Computed values

(0001) InHf4S8 surface [R-3m, no. 166]
functional: r²SCAN
WF: 4.02 eV

YIrZn [Cmcm], (021) surface
functional: r²SCAN
WF: 3.03 eV

MgPt3 [Pm-3m], (211) surface
functional: r²SCAN
WF: 4.70 eV

(211) Y2OsRh surface [Fm-3m, no. 225]
functional: r²SCAN
WF: 3.24 eV